Q: What does DFT-r2SCAN give for H_i point defect near the interface of a-ZrO2 on a-Al2O3 (host a-ZrO2, depth from interface 2: 4.2 Å, bonded neighbors: 1 O at q = +1, 2 Zr at q = -2) (remark: one site in one model; the same calculation in HSE06 missed its lab check)?
A: The thermodynamic transition level ε(+1/-1) relative to the valence band maximum of amorphous ZrO2 is 2.82 eV.